Computed values

Compound & System & Method & Remark & Result \\
\hline
bare amorphous HfO2 & reaction Ru(tmm)(CO)3 → Ru(tmm)(CO)2* + CO (Ru(tmm)(CO)3 = tricarbonyl(trimethylenemethane)ruthenium) at a full inhibitor layer of aniline (bound by aniline → C6H6N* + H*; 1.7 per nm²), less one molecule per cell,, 1.19 nm² cell & r²SCAN+rVV10 & not checked against measurements; one patch of a glass that a learned potential made; the reference layer relaxed to a lower form & transition-state energy referenced to the reactants at infinite separation 0.30 eV; energy barrier with respect to the adsorbed state 1.42 eV; ΔETS = ETS(with inhibitor) − ETS(without inhibitor), best site on each surface 0.16 eV; reaction energy with the products still adsorbed, referenced to the separated reactants -0.17 eV; reaction energy between isolated reactants and isolated products 0.32 eV \\
native oxide of molybdenum, modeled as amorphous MoO3 with 4.1 OH per nm² & reaction Ru(EtCp)2 → C14H17Ru* + H* (by C-H scission; Ru(EtCp)2 = bis(ethylcyclopentadienyl)ruthenium) at a full inhibitor layer of aniline (bound by aniline + OH* → C6H6N* + H2O; 2.7 per nm²), less one molecule per cell,, lateral cell area: 1.46 nm² & HSE06-D3(BJ)//r²SCAN+rVV10 & not checked against measurements; from a constrained structure, not a true saddle; one patch of a glass that a learned potential made & transition-state energy referenced to the reactants at infinite separation 0.28 eV; energy barrier with respect to the adsorbed state 1.37 eV; ΔETS = ETS(with inhibitor) − ETS(without inhibitor), best site on each surface 0.28 eV \\
Cu (111), bare & reaction SiH3(NSi2H6) → SiH2(NSi2H6)* + H* at a full inhibitor layer of butanethiol (bound by BuSH → C4H9S* + ½ H2; 6.1 per nm²), lateral cell area: 1.48 nm² & r²SCAN+rVV10 & not checked against measurements; a surface atom is drawn up, over an unknown barrier; from a constrained structure, not a true saddle & transition-state energy referenced to the reactants at infinite separation 2.96 eV; energy barrier with respect to the adsorbed state 3.24 eV; ΔETS = ETS(with inhibitor) − ETS(without inhibitor), best site on each surface 4.25 eV \\
bare W(110) & reaction Ru(EtCp)2 → Ru(EtCp)* + EtCp* (Ru(EtCp)2 = bis(ethylcyclopentadienyl)ruthenium) at a full inhibitor layer of butanethiol (bound by BuSH → C4H9S* + ½ H2; 6.1 per nm²), less one molecule per cell,, 1.48 nm² cell & r²SCAN+rVV10 & not checked against measurements; a structure isn't fully relaxed; from a constrained structure, not a true saddle; the reference layer relaxed to a lower form & transition-state energy referenced to the reactants at infinite separation 4.35 eV; energy barrier with respect to the adsorbed state 4.94 eV; ΔETS = ETS(with inhibitor) − ETS(without inhibitor), best site on each surface 7.77 eV \\
TiN(100) (clean surface) & reaction [C2H3O2]* + Mo(CO)6 → [C2H3O2]Mo(CO)5* + CO at a full inhibitor layer of acetic acid (bound by AcOH → C2H3O2* + ½ H2; 5.6 per nm²), less one molecule per cell,, lateral cell area: 1.78 nm² & optB88-vdW//r²SCAN+rVV10 & not checked against measurements & transition-state energy referenced to the reactants at infinite separation 0.36 eV; energy barrier with respect to the adsorbed state 1.44 eV \\
Ru (0001), bare & reaction CCTBA → C12H9Co2O6* + H* (by C-H scission; CCTBA = dicobalt hexacarbonyl tert-butylacetylene) at a full inhibitor layer of (dimethylamino)trimethylsilane (bound by SiMe3(NMe2) → SiC5H14N* + ½ H2; 1.9 per nm²), less one molecule per cell,, lateral cell area: 1.57 nm² & optB88-vdW//r²SCAN+rVV10 & not checked against measurements; an unconfirmed saddle & transition-state energy referenced to the reactants at infinite separation -6.04 eV; energy barrier with respect to the adsorbed state 0.18 eV; ΔETS = ETS(with inhibitor) − ETS(without inhibitor), best site on each surface -0.46 eV \\
amorphous SiO2 with 4.1 OH/nm² & reaction Mo(MeCp)(CO)2(NO) → Mo(MeCp)(CO)(NO)* + CO (Mo(MeCp)(CO)2(NO) = dicarbonyl(methylcyclopentadienyl)(nitrosyl)molybdenum) at a full inhibitor layer of bis(dimethylamino)dimethylsilane (bound by SiMe2(NMe2)2 + H* → SiC4H12N* + C2H7N; 2.1 per nm²), lateral cell area: 1.45 nm² & HSE06-D3(BJ)//r²SCAN+rVV10 & not checked against measurements; an unconfirmed saddle; one patch of a glass that a learned potential made; the slab has a lower form & transition-state energy referenced to the reactants at infinite separation 1.57 eV; energy barrier with respect to the adsorbed state 2.39 eV; ΔETS = ETS(with inhibitor) − ETS(without inhibitor), best site on each surface 0.78 eV \\
amorphous Si3N4 with 4.3 NH2 and 4.3 NH per nm², carrying the product of RuCpEt(CO)2 → RuC9H10O2* (with new covalent bonds) & reaction Ru(C5H5)Et(CO)2* + H2 → RuH(C5H5)(CO)2* + C2H6, lateral cell area: 1.16 nm² & r²SCAN+rVV10 & not checked against measurements; a higher saddle may lie on the way; an approximate top, which may be no true saddle; its edge-sharing tetrahedra may be unusually reactive; one patch of a glass that a learned potential made; the reference surface relaxed to a lower form; the slab has a lower form & transition-state energy referenced to the reactants at infinite separation 1.79 eV \\